Cu2O(100) surface bearing 5.6 bridging OH groups per nm², representing the native oxide of copper, reaction O-H* + hexyne → O-(hexyne·H)* (hexyne = 3-hexyne), simulation cell cross-section 1.43 nm²
functional: optB88-vdW//r2SCAN+rVV10
remark: r2SCAN+rVV10 missed its lab check on barriers; a lower path may exist
activation barrier (from the adsorbed state): 1.41 eV
transition-state energy (relative to the separated reactants): 0.60 eV

clean (111) surface of copper, reaction [C4H9O3P]H* + MoCl5 → [C4H9O3P]MoCl4* + HCl at a full inhibitor layer of butylphosphonic acid (bound by BuPO3H2 → PC4H10O3* + ½ H2; 5.4 per nm²), simulation cell cross-section 1.48 nm²
functional: r2SCAN+rVV10
remark: not checked against measurements; from a constrained structure, not a true saddle; the adsorbed precursor is ionized, so this holds only at about one per cell
activation barrier (from the adsorbed state): 3.50 eV

OH-terminated amorphous HfO2 (6.7 OH/nm²), reaction O-H* + SiMe3(NMe2) → O-SiMe3* + HNMe2 (first ligand exchange), periodic surface cell, 1.19 nm²
functional: r2SCAN+rVV10
remark: this method missed its lab check on barriers; one patch of a glass that a learned potential made; the saddle covers only part of the step
activation barrier (from the adsorbed state): 0.95 eV
transition-state energy (relative to the separated reactants): -0.17 eV
reverse barrier (from the adsorbed products): 1.31 eV
overall barrier (largest rise from any state to a later one, desorption included): 0.95 eV

bare W(110), reaction MeSH → CH3S* + H* (by C-H scission; MeSH = methanethiol), 1.13 nm² cell
functional: r2SCAN+rVV10
remark: this method missed its lab check on barriers
activation barrier (from the adsorbed state): 0.74 eV
transition-state energy (relative to the separated reactants): -1.16 eV

β-Si3N4(0001) with surface group densities of 6.0 nm⁻² for NH2 and 6.0 nm⁻² for NH, etch step (*N)2(*NH)TiF + H2O(g) → (*N)2TiF(OH)···*NH2 (H2O adding across the Ti-N back bond (to *NH); Ti in place of the reacting Si atom), supercell cross-section 1.50 nm²
functional: r2SCAN+rVV10
remark: this method missed its lab check on barriers
activation barrier (from the adsorbed state): 0.63 eV
transition-state energy (relative to the separated reactants): 0.08 eV
reverse barrier: 0.58 eV

α-cristobalite SiO2(101) with 4.9 × 10¹⁴ NH2 groups per cm², reaction N-H* + HfCl4 → N-HfCl3* + HCl (first ligand exchange), periodic surface cell, 1.63 nm²
functional: rev-vdW-DF2//r2SCAN+rVV10
remark: r2SCAN+rVV10 missed its lab check on barriers; the surface is metastable, as it has a lower form
activation barrier (from the adsorbed state): 1.14 eV
transition-state energy (relative to the separated reactants): -0.29 eV
reverse barrier (from the adsorbed products): 0.07 eV
overall barrier (largest rise from any state to a later one, desorption included): 1.35 eV

otherwise Cl-terminated Si(001)-(2×1) with rebonded SB steps, reaction Br* + H* → HBr(g) (recombinative desorption) at two neighbouring rebonded atoms at a step's foot (Si-Br and Ge-H), periodic surface cell, 4.73 nm²
functional: HSE06-D3(BJ)//r2SCAN+rVV10 with a CCSD(T) cluster correction
remark: r2SCAN+rVV10 missed its lab check on barriers; the saddle may be that of another motion
activation barrier: 2.45 eV
reverse barrier (from the adsorbed products): 0.07 eV

Si(001)-(2×1) with no spectator adsorbates around the reaction site, reaction BH* → B* + H* (decomposition of an adsorbed fragment; the group's H moves to a surface Si atom that is two bonds from its site) bridging the two atoms of one dimer (Si and Si), periodic surface cell, 2.36 nm²
functional: HSE06-D3(BJ)//r2SCAN+rVV10
remark: r2SCAN+rVV10 missed its lab check on barriers
activation barrier: 1.84 eV
reverse barrier: 1.11 eV

TiN(100) (clean surface), reaction Si(nPr)Cl3 → Si(nPr)Cl2* + Cl* (Si(nPr)Cl3 = trichloro(propyl)silane), simulation cell cross-section 1.16 nm²
functional: RPBE//r2SCAN+rVV10
remark: r2SCAN+rVV10 missed its lab check on barriers
activation barrier (from the adsorbed state): 0.10 eV
transition-state energy (relative to the separated reactants): 0.21 eV

amorphous Ta2O5 with 4.7 OH per nm², reaction O-H* + Ru(tmm)(CO)3 → O-Ru(CO)3(tmm·H)* (Ru(tmm)(CO)3 = tricarbonyl(trimethylenemethane)ruthenium), 1.27 nm² cell
functional: rev-vdW-DF2//r2SCAN+rVV10
remark: r2SCAN+rVV10 missed its lab check on barriers; a lower path may exist; one patch of a glass that a learned potential made; the slab has a lower form
activation barrier (from the adsorbed state): 1.08 eV
transition-state energy (relative to the separated reactants): 0.33 eV

amorphous MoO3 with 4.1 OH per nm² (a model of molybdenum's native oxide), reaction Ru(EtCp)(NC4H4) → C11H12NRu* + H* (by C-H scission; Ru(EtCp)(NC4H4) = (ethylcyclopentadienyl)(pyrrolyl)ruthenium), 1.46 nm² cell
functional: r2SCAN+rVV10
remark: this method missed its lab check on barriers; from a constrained structure, not a true saddle; its electronic state is in doubt; one patch of a glass that a learned potential made
activation barrier (from the adsorbed state): 2.82 eV
transition-state energy (relative to the separated reactants): 1.39 eV

slab of Ge(111) whose top-layer atoms are each capped with one H, etch step (*Ge)3GeH + HF(g) + NH3(g) → (*Ge)3GeF + H2(g) + NH3(g) (HF replacing H, with NH3 as the proton's relay), supercell cross-section 1.25 nm²
functional: RPBE//r2SCAN+rVV10
remark: r2SCAN+rVV10 missed its lab check on barriers
activation barrier (from the adsorbed state): 1.32 eV
transition-state energy (relative to the separated reactants): 1.00 eV
reverse barrier (from the adsorbed products): 1.34 eV